LAK on r²SCAN geometries gives an O atom (bonded to 3 Ga; 2.60 Å from the defect) at an O vacancy with one H 2.1 Å away (charge -1; as H on metal; the missing O was bonded to 3 Ga; the metals nearest to the vacant site are Ga at 1.4 Å, Ga at 1.6 Å, Ga at 2.2 Å, Ga at 3.2 Å and Ga at 3.6 Å) in non-crystalline Ga₂O₃ (remark: such values missed their lab check; a learned potential made the glass; metals trap two of the electrons) a ¹⁷O NMR quadrupolar coupling parameter C_Q of 6.08 MHz.
PW6B95-D3(BJ)//ωB97X-D3(BJ) gives Sn(CH₃O)₃Cl + CH₃OH → Sn(CH₃O)₄ + HCl (gas-phase protonolysis) (remark: the same calculation in ωB97M-V missed its lab check on activation energies; the saddle lies below the separated products) a singlet TS enthalpy relative to isolated reactants (T = 298 K) of 41.9 kJ mol⁻¹.
HSE06 on r²SCAN geometries gives an O atom (bonded to 2 In, 1 Ga and 1 Zn at 1.96 to 2.28 Å) in amorphous In-Ga-Zn oxide (In:Ga:Zn = 3:1:1) (defect-free, quenched sample 8) (remark: such values missed their lab check; a learned potential made the glass) a ¹⁷O NMR quadrupolar coupling parameter C_Q of -1.28 MHz.
TASK on r²SCAN+rVV10 geometries gives Mn-substituted 2H-WSe₂ (P63/mmc, 4.17% of W replaced, N_Mn = 6.7×10²⁰ cm⁻³) (bulk layered crystal, periodic neutral dopants, undoped r2SCAN+rVV10 lattice, site symmetry mm2, no SOC) (remark: not checked against measurements; another form is close in energy, and other methods may prefer it) a change in CBM energy due to doping, with the host atom cores as reference of 0.043 eV, an unfolded spectral weight of the conduction band minimum of 83 %, a Mn character of the CBM of 0.7 % and a difference in conduction band edge energy between spin channels (minority minus majority) of -0.063 eV.
DD-r²SCAN predicts that a beryllium–lithium defect pair (Beᵢ–Li_Ga) in GaN (gallium(III) nitride) (M_tot = 1 μ_B at q = +1, M_tot = 0 μ_B at q = 0) (remark: it has rearranged away from the named sites; the same atoms are lower as another defect) has a mass-weighted structural difference ΔQ = (Σ mi ΔR_i²)^½ between charge states +1 and 0 of 1.97 amu^½ Å and a largest atomic displacement between the +1 and 0 charge states of 0.15 Å.
GGA-PBEsol predicts that perovskite BaTiO3 with 4 K for Ba and 4 Nb for Ti in 8 formula units (one quasi-random cell, stress-free, space group Cc, pseudocubic axes a ≤ b ≤ c) (remark: not checked against measurements; the cell is polar, so this may be a frozen ferroelectric's response; includes local shifts around the defects) has an ionic polarisation (point-charge model, formal valences) of 13.3 μC/cm².
r²SCAN+rVV10 predicts that a vacuum-separated ZrO₂ (101) slab containing 6 cation planes and constructed from the tetragonal structure (space group P42/nmc) (indexed on a 3.6 × 3.6 × 5.2 Å cell, with 2 H2O taken up on each face, doped with 1 Si for Zr per 45 Å² cell, dopants in the outermost cation layer) (remark: not checked against measurements; sensitive to the arrangement of H) has a doping-induced change in the vacuum level difference (dopant-side surface minus opposite surface) of 0.09 eV.
ωB97M-V/SMD//B3LYP-D4 gives the Si-N cleavage reaction in silicon nitride wet etching by aqueous HF₂⁻ (model cluster Si(OH)₃-NH₂) (1 further explicit water, etchant at 1 mol/L, associative path) (remark: this method missed its lab check; with so few waters the separated reactants lie too high, so the etchant seems too reactive) a relative Gibbs energy of the pre-reactive complex (25 °C, separated reactants as zero) of 7.3 kJ mol⁻¹, a ΔG at 25 °C from the separated reactants to the first transition state (Si–F bond formation with hydrogen transfer) of 47.1 kJ mol⁻¹, a Gibbs energy change from the separated reactants to the first intermediate (adduct) at 25 °C of 24.2 kJ mol⁻¹, a ΔG(TS2, 2 H transfers) vs. separated reactants at 25 °C of 43.0 kJ mol⁻¹, a free energy of intermediate 2 (an adduct) with respect to the isolated reactants at 25 °C of -19.2 kJ mol⁻¹ and a ΔG(separated reactants → Si-N cleavage TS3) at 25 °C of -7.7 kJ mol⁻¹.
ωB97M-V//ωB97X-D3(BJ) predicts that the gas-phase protolysis Si(CH3)3(OCH3) + CH3OH → Si(CH3)2(OCH3)2 + CH4 (remark: this method missed its lab check on activation energies) has a singlet TS enthalpy relative to isolated reactants (T = 298 K) of 158.7 kJ mol⁻¹.
LDA predicts that (Ba, Hf) co-substituted perovskite SrTiO₃ (4 Ba on Sr sites and 4 Hf on Ti sites per 8 formula units) (monoclinic Cc, single special quasirandom structure at zero stress, pseudocubic axes a ≤ b ≤ c) (remark: not checked against measurements; the cell is polar, so this may be a frozen ferroelectric's response; omits the quantum motion that keeps real SrTiO3 non-polar; includes local shifts around the defects) has an ionic polarisation (point-charge model, formal valences) of 11.9 μC/cm².
r²SCAN gives Pt on Si's site next to interstitial F in diamond cubic Si [Fd-3m] (in its lowest form at each charge) a relaxation volume ΔV_rel of the -1 charge state, Fermi energy at the valence band edge of 6.2 Å^3, a charge-state -1 relaxation volume, Fermi level pinned to the conduction band edge of 9.0 Å^3, a lowest (most negative or least positive) strain derivative of the formation energy among defect orientations, (001) biaxial tension, charge state -1, Fermi level at the valence band maximum of -114 meV/%, a (dE_f/dε_∥)_max over orientations, (001) biaxial strain, tension positive, q = -1, EF = E_VBM of 87 meV/%, a minimum ∂E_form/∂ε over orientations, uniaxial tension along [110] with lateral relaxation, charge state -1, Fermi level at Ev of -112 meV/% and a max ∂E_form/∂ε for [110] uniaxial stress, tension positive, maximum taken over orientations, charge state q = -1, εF = VBM of 105 meV/%.
ωB97M-V//ωB97X-D3(BJ) gives the gas-phase dissociative electron attachment e⁻ + Te(NEt2)(OH) → Te(NEt2) + OH⁻ (remark: not checked against measurements) a 0 K thermochemical threshold energy of 1.00 eV.